DFT results

We ran r²SCAN on Mg2ScN2H (P-3m1) and found that its formation energy is -1.14 eV/atom.

We ran r2SCAN+rVV10 on Ag2InSbO6 (P2/m) and found that its net magnetic moment is 0.00 μB/atom.

We ran r2SCAN+rVV10 on Pd2HfTaSe6 (P2/m) and found that its formation energy is -0.84 eV/atom.

We ran r2SCAN+rVV10 on Zn2GaSbN4 (Pna21) and found that its volume is 12.3 Å³/atom.

When lanthanum dialuminide (Cmmm) is calculated with r²SCAN, the net magnetic moment is 0.00 μB/atom.

When Na4AlNH4 (P3m1) is calculated with r2SCAN+rVV10, the volume is 12.1 Å³/atom.

We ran PBEsol+DMFT at 600 K with a fixed double counting, paramagnetic on CoNi2Cu2 (R-3m) (double counting: fixed, bands: pbesol, kelvin: 600) and found that its paramagnet's gap by DMFT is 0.0 eV, its mass enhancement by DMFT is 2.17, its electronic heat capacity coefficient γ by DMFT, per formula unit is 47.3 mJ/(mol K²), its paramagnet's largest lasting local moment along one axis by DMFT is 0.97 μB and its largest instantaneous local moment along one axis by DMFT is 1.66 μB.

When AuGaSiO5 (P21/c) is calculated with r²SCAN, the net magnetic moment is 0.00 μB/atom.

When YPtCrO5 (P21/c) is calculated with r2SCAN+U, the largest atomic moment is 2.40 μB, the magnetisation is 0.00 T and the lead of parallel spins over the best other order is -8 meV per magnetic atom.

When TaW2N5 (P21/c) is calculated with r²SCAN, the density is 12.43 g/cm³, the energy above competing phases is 66 meV/atom and the cohesive energy is 6.69 eV/atom.

When Bi2Cu2Se5 (P-3m1) is calculated with r2SCAN+rVV10, the formation energy is -0.30 eV/atom.

We ran r2SCAN+U on CuNi3O4 (Cmmm) (remark: the magnetic order is undecided) and found that its largest atomic moment is 1.66 μB and its magnetisation is 0.00 T.

We ran r²SCAN on a (10-11)-oriented Ni4AlAs3 surface (P-6m2) (no spin) and found that its surface energy is 1.07 J/m2.

We ran r²SCAN on SrMn2SiAs (I4mm) and found that its density is 4.98 g/cm³, its energy above competing phases is 132 meV/atom, its cohesive energy is 3.80 eV/atom and its states at Fermi level is 0.17 per eV per atom.

When a (001)-oriented FePdSi surface (Pnma) is calculated with r²SCAN, the work function is 4.69 eV.

When CuFeSc2O5 (P63/mmc) is calculated with r2SCAN+U, by a search for non-collinear orders, the net moment with spins free to turn is 0.00 μB per formula unit.

We ran r²SCAN on ZrTi2CdC2 (P63/mmc) and found that its shear modulus is 82.4 GPa and its Young's modulus is 206 GPa.

We ran HSE06 on strontium acetylide (P2) and found that its computed least direct gap is 1.16 eV.

When KBiRe2O6 (Pmn21) is calculated with r2SCAN+rVV10, the shear modulus is 76 GPa and the Young's modulus is 196 GPa.

We ran r2SCAN+U on Ag7Mg7Fe3AlO3F27 (P3) and found that its volume is 12.1 Å³/atom.

When Cs3K2Al3TiF18 (Cm) is calculated with HSE06, the computed band gap is 6.88 eV.

We ran r2SCAN+U+rVV10 on V2WO7 (P21) (remark: the magnetic order is undecided) and found that its largest atomic moment is 0.79 μB, its magnetisation is 0.06 T and its lead of parallel spins over the best other order is -1 meV per magnetic atom.

When NaNdMnWO6 (P21) is calculated with r²SCAN, the bulk modulus is 128 GPa.

When Si2B11P (Cm) (ion: B, by: vacancy, charge: 0, directions: 1) is calculated with a learned potential (on structures that it relaxed and DFT didn't) (remark: here with no correction for the supercell's size), the migration barrier for B by vacancies in a neutral cell along the easiest path, by a learned potential is 3.08 eV.